Calculated properties

crystal	space group	case	theory	remark	result
reaction Pt(MeCp)(CH3)3(g) + 3/4 HCHO(g) → Pt(s) + cyclo[C(CH2)CHCHCHCH](g) + 3/2 C2H2(g) + 3/4 CO(g) + 17/4 H2(g)	-	-	ωB97M-V with measured sublimation enthalpies	this method missed its lab check	reaction enthalpy at 298 K 3.77 eV
sapphire (aluminum(III) oxide)	-	Si_Al–C_Al, charge +1, spin 1/2, about C3 symmetry, nucleus: Al with 6 O at 1.84 to 1.97 Å, 2.84 Å from the atom with the most spin, mean of 3 alike	hybrid DFT (HSE06)	-	quadrupole coupling eQVzz/h of ²⁷Al 5.80 MHz; field-gradient asymmetry η 0.42; net spin on the atom (in its Voronoi cell) 0.001 electrons
amorphous Ga-Zn-O with Ga:Zn = 1:2	-	Ga atom (with a share of the trapped electrons; neighbours O at 1.90, 1.93, 2.16 and 2.19 Å; nearest metal Zn at 2.78 Å; 1.78 Å from the defect) at an O vacancy with one H 2.4 Å away (charge -1; as H on metal; the missing O was bonded to 1 Ga and 3 Zn; the metals nearest to the vacant site are Zn at 1.6 Å, Ga at 1.8 Å, Zn at 2.0 Å, Zn at 2.5 Å and Zn at 3.5 Å)	r²SCAN ΔSCF	not checked against measurements; a learned potential made the glass; metals trap two of the electrons, and in HSE06 such forms are almost never as stable as charge +1; without the cell's charged background, about 0.2 eV higher per unit of positive charge	core-level Ga 2p binding-energy shift (relative to its element's mean in the defect-free film) -0.24 eV
reaction Mo(cyclo[C(CH2)CHCHCHCHCH])(PhMe)* → Mo(PhMe)* + cyclo[C(CH2)CHCHCHCHCH]* on Mo(110)	-	-	rev-vdW-DF2	this method missed its lab check; an adsorbate's ring lies on the surface, and has nearly left its metal	activation barrier from the adsorbed reactant 0.59 eV
Ir(111) slab with a p(2×2) array of O adatoms in threefold fcc positions (¼ monolayer)	-	Cl atom (bonded to Mo; one of 2 alike) of intact adsorbed MoOCl4, coverage 0.98 per nm²	RPBE ΔSCF on r²SCAN+rVV10 geometries	its lab check passed, but had no case like this; at best metastable, as a reacted form is lower	core-level Cl 2p3/2 binding energy (from the Fermi level, calibrated to one measured line) 197.44 eV
gaseous HBr	-	name: hydrogen bromide	G0W0@ωB97X-D3(BJ)//ωB97X-D3(BJ)	-	binding energy of occupied level 1 (counted from the highest, with levels of like energy grouped) 11.6 eV; binding energy of occupied level 2 (counted from the highest, with levels of like energy grouped) 15.6 eV
hydroxylated monoclinic HfO2(-111), with 2.3 terminal OH and 2.3 bridging OH per nm²	-	band of the O-H stretch of OH bonded to Hf and Mo (one mode per cell) at the reacting site after the step O-MoF5* + H2O → O-MoF4(OH)* + HF (earlier: MoF6 binds at O-H and loses F as HF), 1.3 nm² cell	r²SCAN+rVV10	other bonds also changed, which the equation doesn't show; the product may have lower forms	mean length of the stretching bonds 0.964 Å; Cartesian force constant between the bond's two atoms (along the bond) 48.3 eV/Å²
zincblende Si0.5Ge0.5	F-43m	Co_Si, an ordered alloy, charge 0, spin 1/2, about C3v symmetry, nucleus: Ge with 1 Co at 2.35 Å and 3 Si at 2.40 Å, 2.35 Å from the atom with the most spin	PBEsol on HSE06 geometries	another electronic state than HSE06's; may be spin-contaminated	net spin on the atom (in its Voronoi cell) 0.100 electrons
InP	F-43m	Si on In's site at the In core of the Lomer edge dislocation, Burgers vector 1/2⟨110⟩, line along ⟨110⟩, glide plane (001), core structure: 5/7 ring, one defect per 16.7 Å of line	HSE06 on r²SCAN geometries	the same calculation in r2SCAN missed its lab check in Si; includes the potential of a charged line, which depends on the cell; the crystal between the cell's cores is strongly sheared	binding energy to the dislocation (positive if they attract, Fermi level 0.59 eV above the valence band) 1.50 eV; binding energy to the dislocation (positive if they attract, Fermi level 0.91 eV above the valence band) 1.50 eV
monoclinic gallium sesquioxide	-	V_O–Li_Ga, on the O site with 3 Ga neighbours at a mean 1.91 Å and the Ga site with 6 O neighbours at a mean 2.00 Å, net spin 1 μB at charge -1 and 0 μB at charge -2, in a metastable form at charge -2	DD-r²SCAN	one charge is never the lowest (negative U)	mass-weighted displacement ΔQ between the charge states (-1/-2) 6.04 amu^½ Å; largest displacement of an atom between the charge states (-1/-2) 0.62 Å
vanadium aluminium carbide	P63/mmc	In_Al	DFT (r2SCAN)	not checked against measurements	solution energy (against bulk In and bulk Al) 0.84 eV
a Ge dangling bond (backed by three Ge) with added NH2 near the interface of GeO2 on Ge(001)	-	1.4 Å into the Ge from interface 2	DFT (r2SCAN)	one site in one model; shallow levels aren't counted; a lower structure may be missing; the passivant also bonds to other atoms; its depth differs with its charge	stable charge across the gap of Ge 0.00 e